{"formula": "tetragonal In1 Pt2 Y2", "sg": "#127", "case": "(001)-plane biaxial strain: +1.5%", "xc": "HSE12s+SOC", "remark": "doubtful", "electronic density of states near the Fermi level (within about 0.2 eV) [states/eV per atom]": 0.422}
{"formula": "hexagonal Ir3 Mo1", "sg": "#194", "case": "ε_[1-100] = +1.5%, uniaxial", "xc": "DFT-r2SCAN", "average transverse strain [%]": -0.354}